Simulation summary

| Compound | Method | Remark | Total-energy difference, adatom at the base of the step minus adatom on the terrace [eV] |
|---|---|---|---|
| single adatom of Fe at a step of type A (square microfacet) on Hf(0001) | r2SCAN+rVV10 | functionals disagree on its spin; the slab's magnetism may be an artefact | -0.830 |